First-principles data

[r2SCAN meta-GGA] CeIrH4 in C2/c: main component Vzz of the EFG tensor at Ir = 83.3 ×10²¹ V/m², asymmetry parameter of the electric field gradient at Ir = 0.04, magnitude of CQ(Ir) = 1644 MHz, highest NQR transition frequency for Ir = 822 MHz
[r2SCAN meta-GGA] Ba2Au2Zn3 in C2/m, No. 12: magnitude of CQ(Au) = 320 MHz, highest NQR transition frequency for Au = 162 MHz
[HSE06 + spin-orbit coupling] ordered AgIn0.5Ga0.5O2 in P-3m1, No. 164: σ/τ at zero doping and T = 900 K = 0.00033 ×10¹⁸ per Ω m s
[r2SCAN + spin-orbit coupling] NaCoVSe3 in P2_1/m, No. 11: m_orb(Co) for M ∥ [1 0 −0.57] = 0.112 μB, m_orb(V) for M ∥ [1 0 −0.57] = -0.011 μB
[r2SCAN + spin-orbit coupling] TiFeNiSn in F-43m: anisotropy constant K = -0.093 MJ/m³, E_MCA = -0.033 meV per magnetic atom
[r2SCAN meta-GGA] CaIr2Al5 in Immm, No. 71: magnitude of CQ(Ir) = 332 MHz, highest NQR transition frequency for Ir = 168 MHz
[r2SCAN meta-GGA] SmOF in Pnma, No. 62: e⁻ polaron eff. mass = 3.0 m0
[r2SCAN meta-GGA] Y2FeIr2 in Immm: main component Vzz of the EFG tensor at Ir = -32.7 ×10²¹ V/m², asymmetry parameter of the electric field gradient at Ir = 0.48
[r2SCAN with HSE06 band edges] Hf7ZrO16 in P-1, Nb on Hf's site, site 2i at 0.33 0.09 0.97: (+/0) charge transition level above the VBM = 3.88 eV, (+/0) charge transition level below the CBM = 1.71 eV, (0/−) charge transition level below the CBM = 1.18 eV
[r2SCAN meta-GGA] YAgTe2O8 in I-4: rms thermal displacement of Ag atoms parallel to c at 298 K = 0.097 Å, u_rms,⊥c(Ag, 298 K) = 0.100 Å, rms thermal displacement of Y atoms parallel to c at 298 K = 0.081 Å, u_rms,⊥c(Y, 298 K) = 0.079 Å, rms thermal displacement of Te atoms parallel to c at 298 K = 0.091 Å, u_rms,⊥c(Te, 298 K) = 0.075 Å
[r2SCAN meta-GGA] amorphous Al0.9Si0.1O0.34N0.8 on GaN (remark: a learned potential made the glass): density of the dielectric = 3.029 g/cm3, high-frequency dielectric constant of the insulator = 3.845
[r2SCAN+rVV10] AuSbSe in Pmn2_1, No. 31: main component Vzz of the EFG tensor at Au = 16.4 ×10²¹ V/m², asymmetry parameter of the electric field gradient at Au = 0.07, magnitude of CQ(Au) = 216 MHz, highest NQR transition frequency for Au = 108 MHz
[r2SCAN+U] Mn6OF11 in C2, No. 5: Mn root mean square displacement (1D RMSD) at 298 K = 0.091 Å, O root mean square displacement (1D RMSD) at 298 K = 0.115 Å, F root mean square displacement (1D RMSD) at 298 K = 0.120 Å
[G0W0@PBE] InVO4 in Cmcm, on the r2SCAN structure: calculated minimum direct energy gap = 5.08 eV
[r2SCAN meta-GGA] Sc2VO4(AsO4) in I-4m2, No. 119: Sc root mean square displacement (1D RMSD) at 0 K = 0.042 Å, V root mean square displacement (1D RMSD) at 0 K = 0.036 Å, As root mean square displacement (1D RMSD) at 0 K = 0.034 Å, O root mean square displacement (1D RMSD) at 0 K = 0.059 Å
[r2SCAN meta-GGA] LaYAu2Si2 in P-3m1, 197Au Mössbauer spectrum: quadrupole splitting ΔEQ of Au = 4.55 mm/s, main component Vzz of the EFG tensor at Au = 42.9 ×10²¹ V/m², asymmetry parameter of the electric field gradient at Au = 0.00